Calculated properties

1. interstitial tungsten impurity in amorphous hydrogenated carbon (a-C:H, 36% H), q = +1, ensemble mean over amorphous models, lowest-energy site in each: r²SCAN (remark: this method missed its lab check; the glass is a bond-switching model) shortest W–X distance (X = any atom) 2.08 Å
2. single interstitial W atom in a-HfAl$_2$O$_5$, q = +3, ensemble mean over amorphous models, lowest-energy site in each: r²SCAN (remark: this method missed its lab check; a learned potential made the glass) shortest W–X distance (X = any atom) 1.85 Å